DFT results

Task: estimate the r²SCAN+D3(BJ) result for trigonal Sn5S3Se7 [P3m1, trigonal] (+3% (0001) biaxial strain).
Answer: strain normal to the (0001) plane -2.821 %

Q: What does DFT-PBE give for trigonal ZnCdS2 [P3m1, trigonal] (-3% (0001) biaxial strain)?
A: The strain normal to the (0001) plane is 2.093 %.

Task: estimate the DFT-PBEsol result for rhombohedral Hg4CdS5 [R3m, rhombohedral] (-1.6% (0001) biaxial strain).
Answer: strain normal to the (0001) plane 1.538 %

Task: estimate the DFT-PBEsol result for rhombohedral Al2InSc2N5 [R-3m, rhombohedral] (+3% (0001) biaxial strain).
Answer: strain normal to the (0001) plane -1.195 %

Q: What does DFT-PBEsol give for rhombohedral Al2Mo3Nb3 [R32, rhombohedral] (-1% (0001) biaxial strain)?
A: The strain normal to the (0001) plane is 0.956 %.

Q: What does DFT-r2SCAN give for SrFe2HfO6 [R3] (+3% biaxial strain in the (0001) plane)?
A: The strain normal to the (0001) plane is -2.316 %.

Q: What does DFT-PBEsol give for trigonal GaInPSb [P3m1, trigonal] (-2.4% (0001) biaxial strain)?
A: The strain normal to the (0001) plane is 1.155 %.

Q: What does DFT-PBEsol give for trigonal Mg2YbSb2 [P-3m1, trigonal] (+1.5% (0001) biaxial strain)?
A: The strain normal to the (0001) plane is -0.953 %.

Task: estimate the DFT-PBE result for trigonal InAl5N6 [P31m, trigonal] (+3% (0001) biaxial strain).
Answer: strain normal to the (0001) plane -1.760 %

Task: estimate the DFT (LDA) result for MgZnO2 [P3m1] (+1% biaxial strain in the (0001) plane).
Answer: strain normal to the (0001) plane -1.304 %

Task: estimate the DFT-PBE result for rhombohedral LuY3O6 [R3, rhombohedral] (+1.2% (0001) biaxial strain).
Answer: strain normal to the (0001) plane -1.142 %

Q: What does PBE+D3(BJ) give for trigonal ReMoS3Se [P3m1, trigonal] (-1.5% (0001) biaxial strain)?
A: The strain normal to the (0001) plane is 1.234 %.